Simulation summary

At the DFT-PBEsol level, the band of the Si-O stretch of OH bonded to Si (mixed with the antisymmetric Si-O stretch of O bonded to two Si; the lower in wavenumber of 2 such; 2 modes per cell) at the reacting site after the step O-H* + O-SiMe2(NMe2)* → (O)2SiMe2* + HNMe2 (earlier: SiMe2(NMe2)2 binds at O-H and loses NMe2 as HNMe2) on a-SiO<sub>2</sub> terminated by OH at an areal density of 4.1 nm⁻² (1.5 nm² surface cell) (remark: one small patch, and a learned potential made the glass; the product may have lower forms) shows a mean bond distance of the stretching bonds of 1.620 Å.